- B₂NP (P6̄m2, No. 187): DFT (LDA) minimum optical phonon frequency ω_min at the Γ point (imaginary modes negative) -239.2 1/cm
- cubic SrTiO₃: DFT-PBEsol (remark: doubtful) minimum optical phonon frequency ω_min at the Γ point (imaginary modes negative) -61.68 1/cm
- Mg₆S₃SeTe₂ (Pmm2, No. 25): MACE-MPA-0 (machine-learned potential) minimum optical phonon frequency ω_min at the Γ point (imaginary modes negative) 39.91 1/cm
- GaB₃N₃P (Pmm2, No. 25): PBE+D3(BJ) minimum optical phonon frequency ω_min at the Γ point (imaginary modes negative) -74.78 1/cm